First-principles data

compound	symmetry	case	theory	remark	ΔM$_{tot}$ per vacancy [Bohr magnetons]
LiScTi2O6	R3	neutral O vacancy	DFT-r2SCAN	-	0.00
LuBeAlO$_{4}$	No. 62	neutral oxygen vacancy ($\mathrm{V_{O}}$)	DFT-r2SCAN	-	0.00
Sc$_{2}$ZrN$_{2}$	No. 166	neutral nitrogen vacancy ($\mathrm{V_{N}}$)	r2SCAN+rVV10	-	1.63
Pt2TiO6	P42/mnm	neutral O vacancy	DFT-r2SCAN	-	0.00
Zr$_{7}$RhInAl	No. 123	neutral indium vacancy ($\mathrm{V_{In}}$)	DFT-PBEsol	-	0.00
ScZr$_{2}$SnN$_{2}$	No. 194	neutral nitrogen vacancy ($\mathrm{V_{N}}$)	DFT-r2SCAN	-	0.00
LaPd$_{5}$	No. 191	neutral palladium vacancy ($\mathrm{V_{Pd}}$)	DFT-PBEsol	-	0.00
TaNbC	No. 11	neutral carbon vacancy ($\mathrm{V_{C}}$)	DFT-r2SCAN	-	0.00
Sc$_{2}$CuAu	No. 225	neutral copper vacancy ($\mathrm{V_{Cu}}$)	DFT-r2SCAN	-	0.00
Ag8Ru8O27	R3m	neutral O vacancy	DFT-r2SCAN	-	2.09
UZrC$_{2}$	No. 166	neutral carbon vacancy ($\mathrm{V_{C}}$)	DFT-r2SCAN	-	1.36
Pb$_{4}$Ir$_{3}$WO$_{14}$	No. 166	neutral oxygen vacancy ($\mathrm{V_{O}}$)	DFT-r2SCAN	-	-2.75
Ba$_{4}$GeTe$_{2}$	No. 122	neutral tellurium vacancy ($\mathrm{V_{Te}}$)	r2SCAN+rVV10	-	0.00
monoclinic Na₄CuAgAs₂	C2/m, #12	neutral point defect V_Ag	r2SCAN+rVV10	-	0.87
TiB$_{4}$O$_{2}$N$_{4}$	No. 143	neutral nitrogen vacancy ($\mathrm{V_{N}}$)	DFT-r2SCAN	-	0.00
Cd3I5	P3m1	neutral Cd vacancy	r2SCAN+rVV10	-	0.00
Pd$_{3}$Se$_{4}$	No. 227	neutral selenium vacancy ($\mathrm{V_{Se}}$)	DFT-r2SCAN	-	0.00
Ni$_{31}$MnO$_{32}$	No. 10	neutral nickel vacancy ($\mathrm{V_{Ni}}$)	r2SCAN+U	-	0.00
Sr$_{2}$AlAsO$_{6}$	No. 225	neutral oxygen vacancy ($\mathrm{V_{O}}$)	DFT-r2SCAN	-	0.00
Chevrel-phase MgMo$_{3}$Se$_{4}$	No. 2	neutral selenium vacancy ($\mathrm{V_{Se}}$)	r2SCANh	-	0.00
La$_{5}$Au$_{2}$Bi	No. 140	neutral bismuth vacancy ($\mathrm{V_{Bi}}$)	r2SCAN+rVV10	-	-1.15
CuGeSi$_{3}$As$_{3}$	No. 31	neutral copper vacancy ($\mathrm{V_{Cu}}$)	DFT-r2SCAN	-	0.00
Pt3Sb2	Ibam	neutral Pt vacancy	DFT-r2SCAN	-	0.00
NaSr$_{3}$GaSbAsTe$_{2}$	No. 14	neutral tellurium vacancy ($\mathrm{V_{Te}}$)	r2SCAN+rVV10	-	0.00
Ba$_{2}$MoO$_{5}$	No. 33	neutral oxygen vacancy ($\mathrm{V_{O}}$)	DFT-r2SCAN	-	0.00
Sr$_{5}$Bi$_{2}$Te$_{2}$	No. 14	neutral tellurium vacancy ($\mathrm{V_{Te}}$)	r2SCAN+rVV10	-	0.00
TaPt$_{5}$Be	No. 123	neutral platinum vacancy ($\mathrm{V_{Pt}}$)	DFT-r2SCAN	-	0.00
NaSr$_{2}$SbTe	No. 129	neutral tellurium vacancy ($\mathrm{V_{Te}}$)	r2SCAN+rVV10	-	0.00
TlNdSe$_{2}$	No. 166	neutral selenium vacancy ($\mathrm{V_{Se}}$)	DFT-r2SCAN	4f moments left out	0.00
Na$_{3}$Ca$_{2}$NbO$_{6}$	No. 70	neutral niobium vacancy ($\mathrm{V_{Nb}}$)	DFT-PBEsol	-	1
FeGaBSe$_{4}$	No. 82	neutral gallium vacancy ($\mathrm{V_{Ga}}$)	DFT-r2SCAN	-	0.98
KNiVO$_{4}$	No. 148	neutral oxygen vacancy ($\mathrm{Vac_{O}}$)	r2SCAN+U	-	0.00